DFT results

With r2SCAN, we obtain for an O atom (bonded to 2 In and 1 Ga at 1.84 to 2.12 Å) in amorphous InGaZnO4 (a-InGaZnO4) (pristine, quenched model 2) (remark: such values missed their lab check; a learned potential made the glass) a C_Q (e²qQ/h) of ¹⁷O of 5.23 MHz and an asymmetry parameter η of the electric field gradient tensor of 0.59.
Calculations on an O atom (bonded to 1 In, 1 Ga and 1 Zn at 1.84 to 2.07 Å) in amorphous phase of In-Ga-Zn-O with 1:2:1 cation stoichiometry (pristine, quenched model 2) with r2SCAN (remark: such values missed their lab check; a learned potential made the glass) yield a C_Q (e²qQ/h) of ¹⁷O of 4.78 MHz and an asymmetry parameter η of the electric field gradient tensor of 0.27.
Calculations on an O atom (bonded to 1 In and 2 Ga; 3.74 Å from the defect) at interstitial H (charge -1; as H on metal; nearest metals Ga at 1.6 Å, In at 1.8 Å, Ga at 3.3 Å, In at 3.3 Å and In at 3.5 Å) in non-crystalline In-Ga oxide of metal composition In:Ga = 1:1 with r2SCAN (remark: such values missed their lab check; a learned potential made the glass; usually not the lowest form at this charge; includes a lasting rearrangement of the glass) yield a C_Q (e²qQ/h) of ¹⁷O of 5.70 MHz and an asymmetry parameter η of the electric field gradient tensor of 0.74.
With LAK on r2SCAN geometries, we obtain for an O atom (bonded to 1 In, 1 Ga and 1 Zn; to 2 In and 2 Zn without the defect; 3.49 Å from the defect) at interstitial H (charge -1; as a hydroxyl; nearest metals Zn at 2.5 Å, Ga at 2.5 Å, Zn at 2.5 Å, In at 2.6 Å and In at 2.8 Å) in amorphous phase of In-Ga-Zn-O with 3:1:1 cation stoichiometry (remark: such values missed their lab check; a learned potential made the glass; it may ionize in a larger cell; metals trap two of the electrons, and in HSE06 such forms are almost never as stable as charge +1; includes a lasting rearrangement of the glass) a C_Q (e²qQ/h) of ¹⁷O of 4.18 MHz.
Calculations on an O atom (bonded to 2 In and 2 Zn; 3.37 Å from the defect) at an O vacancy (charge 0; the missing O was bonded to 4 Zn; nearest metals Zn at 1.5 Å, Zn at 1.9 Å, Zn at 2.2 Å, Zn at 2.3 Å and Zn at 3.3 Å) in non-crystalline In-Zn oxide of metal composition In:Zn = 1:3 with r2SCAN (remark: such values missed their lab check; a learned potential made the glass; includes a lasting rearrangement of the glass) yield a C_Q (e²qQ/h) of ¹⁷O of -0.83 MHz and an asymmetry parameter η of the electric field gradient tensor of 0.87.
Calculations on an O atom (bonded to 2 Ga and 1 Zn; 3.00 Å from the defect) at an O vacancy (charge 0; the missing O was bonded to 2 In and 1 Ga; nearest metals Ga at 1.6 Å, In at 1.7 Å, In at 2.2 Å, Zn at 3.8 Å and In at 3.9 Å) in amorphous In-Ga-Zn oxide (In:Ga:Zn = 2:1:1) with HSE06 on r2SCAN geometries (remark: such values missed their lab check; a learned potential made the glass; the sign means little, as η is near 1) yield a C_Q (e²qQ/h) of ¹⁷O of 4.91 MHz.
With r2SCAN, we obtain for an O atom (bonded to 2 In and 1 Ga at 1.90 to 2.22 Å) in amorphous phase of In-Ga-Zn-O with 3:1:2 cation stoichiometry (pristine, quenched model 5) (remark: such values missed their lab check; a learned potential made the glass; the sign means little, as η is near 1) a C_Q (e²qQ/h) of ¹⁷O of -3.31 MHz and an asymmetry parameter η of the electric field gradient tensor of 0.92.
With LAK on r2SCAN geometries, we obtain for an O atom (bonded to 1 In and 3 Zn; 2.92 Å from the defect) at an O vacancy (charge 0; the missing O was bonded to 4 Zn; nearest metals Zn at 1.5 Å, Zn at 1.8 Å, Zn at 1.9 Å, Zn at 3.2 Å and Zn at 3.3 Å) in amorphous phase of In-Ga-Zn-O with 1:1:4 cation stoichiometry (remark: such values missed their lab check; a learned potential made the glass) a C_Q (e²qQ/h) of ¹⁷O of 4.02 MHz.